| formula | case | theory | remark | result |
|---|---|---|---|---|
| amorphous multicomponent oxide with In, Ga and Zn cations in a mole ratio of 1:3:2 | O atom (neighbours Ga at 1.85 Å (which has 4 O), Zn at 1.90 Å (4 O), Ga at 2.09 Å (5 O); 3.48 Å from the defect) at an O vacancy (charge +2; the missing O was bonded to 3 Ga; nearest metals Ga at 1.7 Å, Ga at 1.9 Å, Zn at 3.1 Å, Zn at 3.3 Å and Ga at 3.4 Å) | HSE06 on r²SCAN geometries | such values missed their lab check; a learned potential made the glass; includes a lasting rearrangement of the glass | C_Q (e²qQ/h) of ¹⁷O 4.29 MHz; quadrupole asymmetry parameter η 0.22 |
| amorphous multicomponent oxide with In, Ga and Zn cations in a mole ratio of 4:1:1 | O atom (bonded to 3 In and 1 Ga at 1.95 to 2.31 Å), pristine, quenched model 2 | r²SCAN with semicore states | such values missed their lab check; a learned potential made the glass | C_Q (e²qQ/h) of ¹⁷O -1.91 MHz |